LDA gives Fe2Cu3Ge [P63/mmc] (remark: doubtful: it includes the strain energy of another functional's geometry) an energy of formation of 0.20 eV per atom.
LAK predicts that Pb2FeBiO6 (lead iron bismuth oxide) [Fm-3m] (remark: doubtful: it includes the strain energy of another functional's geometry) has an energy of formation of -1.31 eV per atom.
MACE-MPA-0 (machine-learned potential) predicts that Pb3Sn2SSe4 [R3m] has an energy of formation of -0.51 eV per atom.
LDA predicts that TaWTiS6 (tantalum tungsten titanium sulfide) [Cm] (remark: doubtful: it includes the strain energy of another functional's geometry) has an energy of formation of -1.26 eV per atom.